| Compound | Case | Functional | Remark | Result |
|---|---|---|---|---|
| O vacancy in the vicinity of the a-SiO2/a-Al2O3 interface | at a depth of 0.1 Å in amorphous SiO2 from interface 2, with 1 Al and 1 Si nearest neighbors | TASK | one site in one model; a metastable level in HSE06; a nearby site is lower; a lower state of another sort isn't counted; includes a wider rearrangement of the stack; not converged with the cell's size; the same calculation in HSE06 missed its lab check | transition level above valence band of amorphous Al2O3 (+2/+1) 1.38 eV |
| interstitial H near the interface of amorphous Al2O3 on amorphous InGaZn4O7 | 3.9 Å into the amorphous Al2O3 from interface 1, bonded to 1 O at charge +1, bonded to 2 Al at charge -1 | HSE06 | one site in one model; one charge is only metastable; this method missed its lab check | transition level above valence band of amorphous Al2O3 (+1/-1) 3.73 eV; transition level below conduction band of amorphous Al2O3 (+1/-1) 1.70 eV |